Calculated properties

1. Bi2RuTiO6 (R3): MACE-MPA-0 (machine-learned potential) volume 12.8 Å³ per atom
2. CaPbZr2O6 (Amm2): PBEsol volume 13.7 Å³ per atom
3. Sn4P3 (R-3m): r2SCAN+rVV10 (remark: doubtful: it includes the strain energy of another functional's geometry) energy of formation -0.04 eV per atom
4. MgSO (R3m), biaxial ε_∥ = +0.8%, (0001) plane: optB86b-vdW energy relative to the unstrained cell 0.735 meV/atom, mean in-plane stress, positive in tension 1.208 GPa
5. SiO2 (I41/amd): PBE energy of formation -2.57 eV per atom [experiment: SiO2 (α-quartz, P3121): formation enthalpy = -911 kJ/mol (298 K)]
6. SrSnSe3 (P63/mmc): HSE03 calculated band gap 0.00 eV
7. Ti2V2CN (C2/m), -0.5% biaxial strain in the (001) plane: GFN1-xTB (tight binding) volume 11.0 Å³ per atom
8. CaPbRu2O6 (I-42m), with the lattice vectors of SrPbRu2O6: PBEsol density of states within about 0.2 eV of the Fermi level 0.654 states/eV per atom, spin polarisation near the Fermi level -31.17 %, largest spin moment on one atom 0.783 μB
9. 4H-SiC, (0001) biaxial strain, ε_∥ = +2.25%, ε_⊥ = 0: PW91 calculated smallest direct gap 3.356 eV [experiment: unstrained SiC (cubic, F-43m): smallest direct gap = 6.0 eV (300 K)]
10. WMo3S6Te2 (Imm2), biaxial ε_∥ = +3%, (010) plane: r2SCAN+D3(BJ) (remark: doubtful: the gap is so narrow that the bands may be crossed or inverted) calculated band gap 0.11 eV
11. Hf3Si3N8 (Pm): PBEsol (remark: doubtful) mean electron mass 0.54 electron masses
12. W2SeO9 (Cmmm), with the lattice vectors of W2MoO9: PBE (remark: doubtful) density of states within about 0.4 eV of the Fermi level 0.312 states/eV per atom
13. WHfS2Se2 (P3m1): PBE calculated band gap 0.00 eV
14. Ti2W2NiCu3 (I4mm): MACE-MPA-0 (machine-learned potential) volume 14.0 Å³ per atom
15. In2GaAlN4 (Pm): HSE06@PBE calculated band gap 1.73 eV
16. In2Ga2SSe3, 2D sheet, -1.5% equibiaxial in-plane strain: GLLB-SC calculated smallest direct gap 3.203 eV